| Crystal | Symmetry | Case | Method | Remark | Result |
|---|---|---|---|---|---|
| a-In–Ga–Zn–O with cation ratio In:Ga:Zn = 2:2:1 | - | O atom (neighbours Ga at 1.80 Å (which has 4 O), Ga at 1.88 Å (4 O), In at 2.14 Å (5 O)), pristine structure from quench run 6, 1 eV line broadening, absolute energy scale set by the measured peak of ZnO | r2SCAN with a full core hole | such values missed their lab check; a learned potential made the glass | photon energy at which the O K-edge absorption cross section first reaches 0.25 Mb 532.47 eV; centroid energy of the O K-edge absorption spectrum between 528 and 548 eV 538.75 eV; 1st peak energy in O K-XANES (of 4 peaks) 535.9 eV; energy position of oxygen K-edge XANES peak 2 of 4 538.1 eV; O K-edge photoabsorption peak location (no. 3 of 4) 543.2 eV; photon energy of the 4th of 4 absorption maxima at the oxygen K edge 544.9 eV |
| amorphous-phase InGaZnO4 | - | Zn atom (bonded to 4 O; 3.80 Å from the defect) at an O vacancy holding one H (charge -1; as H on metal; the missing O was bonded to 3 In; nearest metals In at 1.7 Å, In at 1.8 Å, In at 2.2 Å, Zn at 3.1 Å and In at 3.2 Å) | HSE06 on r2SCAN geometries | such values missed their lab check; a learned potential made the glass; it may ionize in a larger cell; metals trap two of the electrons, and in HSE06 such forms are almost never as stable as charge +1 | C_Q(⁶⁷Zn) 20.1 MHz |
| alpha-Al2O3 | R-3c | Rh on Al's site, charge +2, spin 1, about C1 symmetry, nucleus: O with 3 Al at 1.90 to 2.08 Å and 1 Rh at 1.95 Å, 1.95 Å from the atom with the most spin | hybrid DFT (HSE06) | - | PAW-sphere p spin population of the atom 0.039 electrons |
| silicon dangling bond back-bonded to three N atoms with an Cl atom added, near the interface of Si3N4 on the polar faces of Al0.25Ga0.75N | - | 1.0 Å into amorphous Si3N4 from interface 2 (N face, (000-1), of Al0.25Ga0.75N) | HISS | one site in one model; the site was built around H, so may be tight; a lower structure may be missing; not checked against measurements | energy change upon passivation, with atoms supplied by or released as Cl2 molecules and the Fermi energy at the center of the Al0.25Ga0.75N bandgap (negative when exothermic) -1.41 eV; ΔE_pass for HCl → 1/2 H2 passivation (exothermic < 0), E_F at midgap of Al0.25Ga0.75N -0.39 eV |
| gaseous MoF5 | - | name: molybdenum pentafluoride | G0W0@ωB97X-D3(BJ)//ωB97X-D3(BJ) | not checked against measurements | ionization energy of occupied level 7, counted from the highest, degenerate levels grouped 17.2 eV; ionization energy of occupied level 8, counted from the highest, degenerate levels grouped 17.5 eV; ionization energy of occupied level 9, counted from the highest, degenerate levels grouped 18.2 eV; ionization energy of occupied level 10, counted from the highest, degenerate levels grouped 18.2 eV; ionization energy of occupied level 11, counted from the highest, degenerate levels grouped 18.8 eV; ionization energy of occupied level 12, counted from the highest, degenerate levels grouped 35.9 eV |
| amorphous In-Zn mixed oxide with a molar In-to-Zn ratio of 1:2 | - | O atom (bonded to 2 In and 2 Zn at 1.94 to 2.41 Å), no defects, quench #4 | HSE06 on r2SCAN geometries | such values missed their lab check; a learned potential made the glass | C_Q(¹⁷O) -2.55 MHz |
| hydroxylated (010) surface of β-Ga2O3 with terminal and bridging OH densities of 5.8 and 5.8 nm⁻², respectively | - | reaction O-SnMe(NMe2)2* + H2O → O-SnMe(NMe2)(OH)* + HNMe2 (co-reactant's ligand exchange; following O-H* + SnMe(NMe2)3 → O-SnMe(NMe2)2* + HNMe2; the grafted Sn is bonded to one O and one OH of the surface), surface supercell of 1.37 nm² | ωB97M-V//r2SCAN+rVV10 | r2SCAN+rVV10 missed its lab check on barriers; a higher saddle may lie on the way; the barrier may be largely the molecule's release from another site | E_a (relative to the adsorbed state) 0.95 eV; transition-state energy relative to the separated reactants 0.16 eV; ΔE‡_rev (adsorbed products) 0.70 eV |
| HCOOH(ads) → HCO(ads) + OH(ads) on Cp-precovered Ru(0001) (1.3 (Cp) per nm²) | - | A = 1.59 nm² | harmonic transition-state theory on r2SCAN+rVV10//rev-vdW-DF2 | the same calculation in rev-vdW-DF2 missed its lab check on clean surfaces' barriers | log10(k_1/s⁻¹), forward step, T = 200 °C 10.5; log10(k_1/s⁻¹), forward step, T = 300 °C 10.8; log10(k_1/s⁻¹), forward step, T = 400 °C 11.0 |
| GaAs | F-43m | substitutional Fe on the Ga site at the Ga core of a Lomer dislocation, Burgers vector 1/2⟨110⟩, line along ⟨110⟩, glide plane (001), core structure: 5/7 ring, one defect per 16.0 Å of line | DFT (r2SCAN) | this method missed its lab check in Si; may be much too strong, as the cell's other dislocations add to the shear; the crystal between the cell's cores is strongly sheared | dislocation binding energy of the defect with charge 0, positive if attractive 0.19 eV |
| HfZrO4 | Pc | Al on Zr's site next to N on O's site, polar orthorhombic phase, Hf and Zr in alternate (001) planes, charge +3, spin 1/2, on the O site with 1 Hf and 2 Zr at a mean 2.11 Å, about C1 symmetry, nucleus: Zr with 7 O at 2.09 to 2.30 Å, 3.01 Å from the atom with the most spin | PBEsol on HSE06 geometries | the isotropic part is numerically unsure by about 3 MHz; the isotropic part lacks core polarization | ⁹¹Zr isotropic hyperfine coupling constant -4.57 MHz |
| diamond cubic Si | - | pair made of an interstitial vanadium atom and a substitutional Au impurity, charge +2, spin 1, about C2v symmetry, nucleus: Si with 4 Si at 2.35 to 2.42 Å and 1 V at 2.77 Å, 2.77 Å from the atom with the most spin, mean of 4 alike | hybrid DFT (HSE06) | - | spin-up minus spin-down electron count in the atom's Voronoi cell 0.046 electrons; s-projected spin magnetization within the atom's PAW sphere 0.001 electrons; PAW-sphere p spin population of the atom 0.017 electrons; d-projected spin magnetization within the atom's PAW sphere -0.002 electrons |
| BCl3 on the bare copper (110) surface | - | non-dissociative adsorption, θ = 0.93 nm⁻² | vdW-DF2 | the same calculation in r2SCAN+rVV10 missed its lab check | adsorption energy, defined as E(adsorbate/surface) − E(surface) − E(free adsorbate) -0.19 eV |
| wurtzite AlN | P63mc | Li substitutional on Al, N↑ − N↓ equivalent to 2 μB at q = 0 and 1 μB at q = -1 | DFT (r2SCAN) | the carrier changes its orbital on the way; such barriers missed their lab check, and real ones can be far lower | ΔE_b for h⁺ capture (Marcus), initial charge state -1 0.02 eV |
| (101) surface of α-cristobalite SiO2 with 4.9 Q³ silanols/nm² | - | band of the antisymmetric C-H stretch of CH3 bonded to Si (4 modes per cell) at the reacting site after the step O-H* + SiMe3(NC4H8) → O-SiMe2(NC4H8)* + CH4, simulation cell of 1.6 nm² | r2SCAN+rVV10 | such values missed their lab check in r2SCAN+rVV10; the product may have lower forms | harmonic freq. (intensity-weighted avg.) 3103 cm^-1; anharmonic wavenumber estimated from a Morse potential 2976 cm^-1; ω_harm (D in place of H) 2295 cm^-1 |
| rutile-phase TiO2 containing 1 Gd in place of Ti and 1 F in place of O per 16 formula units | - | most stable configuration found, cell and ions fully relaxed, Cm symmetry, ideal rutile axes (a ≤ b) | PBEsol on r2SCAN+rVV10 geometries | this method missed its lab check; the rutile cell can't hold a distortion that may lower it | optical dielectric constant along the a axis 6.69; high-frequency dielectric constant along b 6.76; optical permittivity ε_∞ along c 7.84 |
| (111) facet of CdF2 | - | reaction Cd(C2H5)* + F* → Cd vacancy + CdF(C2H5)(g) at a top Cd atom (originally bonded to 7 F), cell area 1.50 nm² | RPBE//r2SCAN+rVV10 | not checked against measurements; a state may be metastable | desorption energy of the volatile etch product 0.82 eV |
| Mg and Hf co-doped wurtzite GaN (16.7% and 16.7% of cation sites, respectively) | - | (0001) film, biaxial strain ε = 0%, one quasi-random cation arrangement in a Ga32Mg8Hf8N48 cell | r2SCAN+rVV10 | not checked against measurements | static dielectric tensor component ε_11 = ε_22 at constant strain (3 ∥ c) 10.16; static k value along c at fixed strain 12.33 |
| bare CoSi2(111), ending in a Si-Co-Si trilayer | - | recoil ejection of Si from the surface, kick along the outward normal to the Si atom, which has 3 Si-Si and 3 Si-Co bonds to the surface and is outermost, 1.10 nm² cell at 0 K, one trajectory after a recoil of 6.962 eV | r2SCAN molecular dynamics | - | increase in potential energy at t = 7.9 fs 0.62 eV; increase in potential energy at t = 16.46 fs 1.91 eV; increase in potential energy at t = 24.56 fs 3.07 eV; increase in potential energy at t = 36.2 fs 4.32 eV; increase in potential energy at t = 50.89 fs 5.11 eV; increase in potential energy at t = 66.29 fs 5.71 eV |
| silicon–bromine bond cleavage by HF in aqueous media on a halogen-etched silicon surface modeled as a Si(SiH3)3–Br cluster | - | associative pathway, 6 additional explicit waters, etchant concentration 1 mol/L | r2SCAN-D4/SMD//B3LYP-D4 | this method missed its lab check | Gibbs free energy of the intermediate (adduct) relative to the separated reactants at 25 °C -0.4 kJ/mol; relative Gibbs energy of the post-reaction complex (25 °C, separated reactants as zero) -17.3 kJ/mol |
| amorphous Ga-Zn oxide (Ga:Zn = 5:1) | - | Ga atom (bonded to 5 O; 2.56 Å from the defect) at interstitial H (charge -1; as a hydroxyl; nearest metals Ga at 2.3 Å, Ga at 2.5 Å, Ga at 2.6 Å, Zn at 2.7 Å and Ga at 2.9 Å) | LAK on r2SCAN geometries | such values missed their lab check; a learned potential made the glass; metals trap two of the electrons | ⁷¹Ga quadrupolar coupling constant C_Q -13.4 MHz |
| baddeleyite-type HfO2 | - | pair made of a Ti substitutional on Hf and a S substitutional on O, q = -2, S = 1, 3-coordinate O site, mean O–Hf distance 2.08 Å, near-C1 symmetry | DD-PBE0 on HSE06 geometries | - | total spin population on the Hf atoms 0.14 electrons; total spin population on the O atoms 0.27 electrons; total spin population on the S atoms 0.03 electrons; total spin population on the Ti atoms 1.56 electrons |
| Nb | Im-3m | dissolved Y | RPBE on r2SCAN geometries | the same calculation in r2SCAN missed its lab check on differences between solutes | Q_vac (equilibrium, from the most stable site) 2.57 eV |
| cleavage of the Si-C bond of SiF3-CH2NH2 by water in aqueous solution, with SiF3-CH2NH2 as a cluster model of a low-k film as made or after a plasma | - | neat H₂O, associative path, 3 added explicit H₂O | ωB97M-V/SMD//B3LYP-D4 | this method missed its lab check | electronic energy change on forming the reactant complex from the isolated reactants -27.6 kJ/mol; electronic energy of TS1 (Si–O bond formation and H transfer) relative to the separated reactants -17.8 kJ/mol; electronic energy of INT1 (adduct) relative to the isolated reactants -118.8 kJ/mol; ΔE‡_elec (separated reactants → TS2, Si–O bond formation) -87.5 kJ/mol; INT2 (adduct) electronic energy relative to infinitely separated reactants -92.9 kJ/mol; TS3 electronic energy referenced to the free reactants (Si-C bond-breaking and H-transfer step) 21.9 kJ/mol |
| HfSi2 | Cmcm | C49 structure, axes c < a < b, in shear on (010) along [001], other stresses relaxed | RPBE | not checked against measurements | engineering shear strain at peak shear stress 17.5 % |